Simulation summary

crystal, case, functional, remark, result
gas-phase reaction ZnEt2 + H2S → ZnEt(SH) + C2H6, -, r2SCAN-D4//PBE0-D3(BJ), not checked against measurements; the barrier from the reactants' complex may be much higher, "HTS − ΣH(separated reactants) at 298 K, one step 45.6 kJ/mol"
gas-phase reaction Sc(OtBu)3 + H2O → Sc(OH)(OtBu)2 + tBuOH, -, r2SCAN-D4//PBE0-D3(BJ), not checked against measurements; the saddle lies below the separated products; the reactants first form a complex; the barrier from the reactants' complex may be much higher, "HTS − ΣH(separated reactants) at 298 K, one step -82.0 kJ/mol"
gas-phase reaction MoO2F2 + SiH4 → MoO2HF + SiH3F, -, ωB97M-V//PBE0-D3(BJ), not checked against measurements, "HTS − ΣH(separated reactants) at 298 K, one step 67.1 kJ/mol; one-step Gibbs free energy barrier at 298 K and 1 bar relative to the separated reactants 108 kJ/mol; one-step Gibbs free energy barrier at 500 K and 1 bar relative to the separated reactants 137 kJ/mol; one-step Gibbs free energy barrier at 700 K and 1 bar relative to the separated reactants 167 kJ/mol"
gas-phase reaction Ru(C2H5)Cp(CO) + B(OH)(OSiH3)2 → RuH(OB(OSiH3)2)(C2H5)Cp(CO), second reactant: a molecular model of boron's hydroxyl; surface modeled: silica, PW6B95-D3(BJ)//ωB97X-D3(BJ), not checked against measurements, activation enthalpy ΔH‡ at 298 K for the singlet pathway from isolated reactants 85.3 kJ/mol
gas-phase reaction Nb(N(CH3)2)5 → NbH(N(CH3)2)4 + CH3NCH2, -, RPBE//PBE0-D3(BJ), the same calculation in ωB97M-V missed its lab check on main-group barriers, "transition-state enthalpy relative to reactants at 298 K, one step 144.2 kJ/mol"
the gas-phase reaction MoOCl4 + H2O → MoOCl3(OH) + HCl, -, PBE0-D3(BJ), not checked against measurements; the barrier from the reactants' complex may be much higher, "HTS − ΣH(separated reactants) at 298 K, one step 24.0 kJ/mol; ΔS^‡ of the elementary step at 298 K and 1 bar, vs. separated reactants -144 J/(mol K)"
gas-phase reaction Al(N(CH3)2)(C2H5)2 → AlH(N(CH3)2)(C2H5) + C2H4, -, optB88-vdW//PBE0-D3(BJ), the same calculation in ωB97M-V missed its lab check on main-group barriers, "transition-state enthalpy relative to reactants at 298 K, one step 137.7 kJ/mol"
gas-phase conversion of MoCl5 to Mo(NH2NH)Cl4 via protonolysis by N2H4 with release of HCl, -, r2SCAN-D4//ωB97X-D3(BJ), the same calculation in ωB97M-V missed its lab check on activation energies, "ΔH‡ (298 K, doublet path, vs. separated reactants) -44.4 kJ/mol"